First-principles data

Q: What does rev-vdW-DF2 give for I substituting for Te (site 1 of 4) in AuGaTe2 in P1 (1 in 12) (remark: doubtful: it includes the strain energy of another functional's geometry)?
A: The substitution energy is -0.05 eV.

Q: What does DFT-HSE06 give for a Hg(Cu) center in stannite copper cadmium tin sulphide in I-42m (sublattice concentration 1/8) (remark: doubtful: it includes the strain energy of another functional's geometry)?
A: The substitution energy is 1.83 eV.

Q: What does SevenNet-0 (machine-learned potential) give for Bi substituting for Ti (6-fold site) in Ti3AlN2 in P63/mmc (1 in 24)?
A: The substitution energy is 7.70 eV.

Q: What does DFT-PBEsol give for a Ca(Ru) center in FeSi-type ruthenium monosilicide in P2_13 (sublattice concentration 1/16)?
A: The substitution energy is 2.48 eV.

Task: estimate the PET-MAD-S 1.6+D3(BJ) (machine-learned potential) result for a Sn(Al) center (site 1 of 7) in GaAl7P7As in Cm (sublattice concentration 1/14).
Answer: substitution energy 1.42 eV

Q: What does r2SCAN+D3(BJ) give for a Sb(Te) center in Sc2GeTe in R-3m (sublattice concentration 1/7)?
A: The substitution energy is 1.19 eV.

Task: estimate the SevenNet-0 (machine-learned potential) result for Fe substituting for Ti in Ti2InN in P63/mmc (1 in 16).
Answer: substitution energy 2.20 eV

Q: What does DFT-r2SCAN give for a W(Mo) center in Hg2Mo2O7 in P2/c (sublattice concentration 1/8) (remark: doubtful)?
A: The substitution energy is -0.84 eV.

Q: What does PET-MAD-S 1.6 (machine-learned potential) give for an As(B) center in wurtzite boron nitride (sublattice concentration 1/36)?
A: The substitution energy is 7.40 eV.

Task: estimate the DFT-r2SCAN result for a Pb(Al) center in Cr3Si-type Mo3Al (sublattice concentration 1/8).
Answer: substitution energy 2.72 eV

Q: What does DFT-HSE06 give for a Ru(In) center in InGaS3 in P6_1 (sublattice concentration 1/6) (remark: doubtful: it includes the strain energy of another functional's geometry)?
A: The substitution energy is 1.79 eV.

Q: What does DFT-PBEsol give for Ru substituting for Fe in NbFeB4 in P6/mmm (1 in 4)?
A: The substitution energy is 0.99 eV.

Q: What does DFT-HSE06 give for a Pb(Ca) center (4-fold site) in Ca5Sn3H in Fmmm (sublattice concentration 1/20) (remark: doubtful: it includes the strain energy of another functional's geometry)?
A: The substitution energy is 0.83 eV.

Q: What does vdW-DF give for a Nb(V) center in VMoPtNi in Pmmm (sublattice concentration 1/8) (remark: doubtful: it includes the strain energy of another functional's geometry)?
A: The substitution energy is -0.04 eV.

Task: estimate the DFT-PBEsol result for a Pb(Bi) center in LaBiO2Te in I4mm (sublattice concentration 1/5).
Answer: substitution energy 0.32 eV

Q: What does PET-OMat-S (machine-learned potential) give for a Te(P) center in BaIr8P4 in P-1 (sublattice concentration 1/8)?
A: The substitution energy is 2.24 eV.

Q: What does DFT-r2SCAN give for In substituting for W in hexagonal WC in P-6m2 (1 in 18)?
A: The substitution energy is 5.77 eV.

Task: estimate the DFT-PBEsol result for Ga substituting for In (11-fold site) in Sc3Ni2In4 in P-6 (1 in 12).
Answer: substitution energy -0.37 eV

Task: estimate the r2SCAN+SOC result for a W(Pd) center (site 2 of 2) in TiAl3-type Pd3In in I4/mmm (sublattice concentration 1/24) (remark: doubtful: it includes the strain energy of another functional's geometry).
Answer: substitution energy 2.32 eV

Q: What does BEEF-vdW give for a Sn(Si) center in magnesium metasilicate ilmenite (sublattice concentration 1/14) (remark: doubtful: it includes the strain energy of another functional's geometry)?
A: The substitution energy is 4.13 eV.

Task: estimate the DFT-r2SCAN result for a Si(Al) center in WCrFeAl in F-43m (sublattice concentration 1/8) (remark: doubtful: the cells may be in different spin or electronic states, so their differences needn't come from the stated change).
Answer: substitution energy -0.18 eV

Task: estimate the DFT-HSE06 result for a Sn(Al) center in Y3AlN in Pm-3m (sublattice concentration 1/8).
Answer: substitution energy -0.77 eV

Task: estimate the DFT-PBEsol result for a Si(Mn) center in full-Heusler Co2MnGa (sublattice concentration 1/8).
Answer: substitution energy -1.07 eV

Q: What does DFT-HSE06 give for a Mg(Ti) center (site 2 of 2) in D024 TiPd3 (sublattice concentration 1/12) (remark: doubtful)?
A: The substitution energy is -0.44 eV.